{"compound": "TiC", "space_group": "Fm-3m", "system": "Ar interstitial (Ar_i), most stable site, Ar takes a site of C and pushes that atom out, Ar next to 6 Ti and 4 C, host C displaced off the lattice sites", "method": "r²SCAN", "partial charge on argon from Bader analysis [e]": -0.23, "argon atomic volume V from Bader partitioning [Å^3]": 13.7}
{"compound": "TiAlN2", "space_group": "I41/amd", "system": "Ar at a vacancy trap on the N sublattice, Ar next to 3 Al and 3 Ti and 10 N", "method": "r²SCAN", "partial charge on argon from Bader analysis [e]": -0.35, "argon atomic volume V from Bader partitioning [Å^3]": 14.0}
{"compound": "amorphous InGaZnO4", "system": "one Ar atom, at one cell's bottleneck, in a ring of 1 Ga, 2 In, 2 Zn and 5 O atoms, centred 1.79 Å from the nearest atom of the undisturbed glass, closest contact Ar to In 2.54 Å, at the transition state", "method": "r2SCAN+rVV10", "remark": "a learned potential made the glass; bonds of the glass change; one of the path's saddles is unconfirmed, so the barrier may be too low; a lower path may be missing", "Bader atomic charge Q(Ar) [e]": -0.02, "displacement of the most displaced atom of the amorphous host [Å]": 1.65, "glass-network distortion energy ΔE_dist [eV]": 2.66}